First-principles data

ZrCdSb2 in P3m1, Cu_{Cd}, 25% Cu-doped | DFT-LDA | calculated occupied-unoccupied gap 0.000 eV
CuTa in R-3m, neutral H_{i}, 32-site supercell | GGA-PBE | density of states within about 0.4 eV of the Fermi energy 0.713 states/eV per atom
LaY3P4 in I4/mmm, neutral Y vacancy (site 2 of 2), 32-atom cell | GGA-PBE | density of states within about 0.4 eV of the Fermi energy 0.340 states/eV per atom
(100) Cd3STe2 surface in I-4m2, film thickness 4.5 Å | GGA-PBEsol | VBM depth below vacuum 5.40 eV